Compound, Symmetry, Case, Theory, Remark, Result
amorphous In-Ga-Zn-O (In:Ga:Zn = 2:1:2), -, "O atom (bonded to 2 In and 1 Zn; 3.31 Å from the defect) at interstitial H (charge -1; as a hydroxyl; nearest metals In at 2.6 Å, Zn at 2.7 Å, In at 2.7 Å, In at 2.7 Å and In at 2.8 Å)", HSE06 on r²SCAN geometries, "such values missed their lab check; a learned potential made the glass; it may ionize in a larger cell; metals trap two of the electrons, and in HSE06 such forms are almost never as stable as charge +1; includes a lasting rearrangement of the glass", oxygen-17 quadrupolar coupling C_Q 4.51 MHz
amorphous Ga2O3, -, "Ga atom (neighbours O at 1.76, 1.83, 1.86 and 1.90 Å; nearest metal Ga at 2.71 Å; 3.0 Å from the defect) at an O vacancy (charge +2; the missing O was bonded to 3 Ga; nearest metals Ga at 2.1 Å, Ga at 2.4 Å, Ga at 3.0 Å, Ga at 3.2 Å and Ga at 3.5 Å)", HSE06 ΔSCF on r²SCAN geometries, "not checked against measurements; a learned potential made the glass; the structure isn't a minimum in HSE06; includes a lasting rearrangement of the glass; without the cell's charged background, about 0.2 eV higher per unit of positive charge", Ga 2p binding energy relative to the average for gallium in the defect-free film 0.42 eV
wurtzite-structure GaN with 50% of its cation sites occupied by Er, -, "stress-free, Ga₂₄Er₂₄N₄₈ SQS supercell, one configuration", r²SCAN+rVV10, not checked against measurements, static dielectric tensor component ε11 = ε22 at constant strain (3 ∥ c) 11.86; clamped static relative permittivity along the c axis 15.61
decomposition of surface-bound CH₃CH to surface-bound CH₃ and CH on silicon-terminated C54-TiSi₂(111), -, -, rev-vdW-DF2, -, stretched C–C distance of the dissociating bond in the transition state 2.08 Å; magnitude of the imaginary frequency at the transition state in the rigid-slab approximation 527 cm^-1; net Bader charge on the adsorbate in the activated complex -1.63 e; zero-point vibrational energy correction to the forward reaction barrier -0.12 eV
a-InGaZnO₄, -, "O atom (bonded to 1 In and 2 Ga; 2.93 Å from the defect) at an O vacancy holding two H (charge +2; as one H on metal and a hydroxyl; the missing O was bonded to 3 In and 1 Zn; nearest metals In at 2.0 Å, In at 2.3 Å, In at 2.4 Å, Zn at 2.4 Å and Zn at 3.0 Å)", r2SCAN, "not checked against measurements; a learned potential made the glass; without the cell's charged background, about 0.2 eV higher per unit of positive charge; with the core hole its sign may differ", O 1s XPS binding energy shift (initial-state approximation) referenced to the mean of all O sites in the defect-free film -0.11 eV; initial-state O 1s core-level binding energy shift relative to the same atom in the defect-free structure 0.05 eV
dissociative ionization of gaseous Sr(OH) to Sr + OH⁺ + 2 e⁻ by electron impact, -, -, B2GP-PLYP-D3(BJ)//ωB97X-D3(BJ), not checked against measurements, thermochemical onset at 0 K 16.98 eV
non-crystalline In-Zn oxide of metal composition In:Zn = 1:3, -, "O atom (bonded to 1 In and 3 Zn; 2.15 Å from the defect) at an O vacancy holding two H (charge +2; as one H on metal and a hydroxyl; the missing O was bonded to 3 In and 1 Zn; nearest metals Zn at 2.1 Å, In at 2.1 Å, In at 2.2 Å, In at 2.7 Å and Zn at 2.8 Å)", r2SCAN, such values missed their lab check; a learned potential made the glass, oxygen-17 quadrupolar coupling C_Q 4.66 MHz; EFG tensor asymmetry 0.34
Nb3S4, P63/m, r2SCAN structure, r2SCAN, -, "(ρ₀λ)_a, constant mean free path 103 ×10⁻¹⁶ Ω m²; product of bulk resistivity and electron mean free path for current along c, with constant mean free path 18.4 ×10⁻¹⁶ Ω m²; product of bulk resistivity and electron mean free path ρ0λ (constant λ, conductivity averaged over directions) 40.6 ×10⁻¹⁶ Ω m²"